First-principles data

## CoSiO₃ (R3̄, rhombohedral)
PBE+U results
magnetic moment: 0.00 μB per atom